Ca4(CN2)N2 [P2/m] by HSE06 hybrid DFT -> enthalpy of formation -0.8 eV per atom
WTa$_{2}$O$_{8}$ [No. 63] by r²SCAN+rVV10 -> enthalpy of formation -2.8 eV per atom
Sr2Ag2SeSF2 [R3m] by r²SCAN+rVV10 -> enthalpy of formation -2.2 eV per atom
Ti16Ga7C8Cl [P-6m2] by DFT (PBEsol) -> enthalpy of formation -0.9 eV per atom
La$_{2}$PbO$_{4}$ [No. 166] by r2SCAN meta-GGA -> enthalpy of formation -2.9 eV per atom
AuPd$_{2}$Y$_{5}$ [No. 130] by r2SCAN meta-GGA -> enthalpy of formation -0.7 eV per atom
InTlAgCa [No. 62] by r2SCAN meta-GGA -> enthalpy of formation -0.3 eV per atom
Y3AlC3 [Pnma] by r2SCAN meta-GGA -> enthalpy of formation -0.4 eV per atom
Mg$_{2}$OSe [No. 59] by r2SCAN meta-GGA -> enthalpy of formation -2.2 eV per atom
In$_{4}$Zr$_{9}$C$_{6}$ [No. 194] by r2SCAN meta-GGA -> enthalpy of formation -0.9 eV per atom
chalcopyrite LiInTe2 [I-42d] by r2SCAN meta-GGA -> enthalpy of formation -0.8 eV per atom
tungsten sulfide selenide (WSeS) [No. 164] by r²SCAN+rVV10 -> enthalpy of formation -0.8 eV per atom